Calculated properties

Q: What does DFT-PBEsol give for the band of the rock of CH3 bonded to Hf (the higher in wavenumber of 2 such; one mode per cell) at the reacting site after the step O-H* + HfCp2Me2 → O-Hf(C5H5)2Me* + CH4 on hydroxylated (101) face of α-cristobalite SiO2 with 4.9 OH nm⁻² present as single silanols (1.6 nm² cell) (remark: such values missed their lab check in r2SCAN+rVV10; the product may have lower forms)?
A: The harmonic frequency ω is 731 1/cm.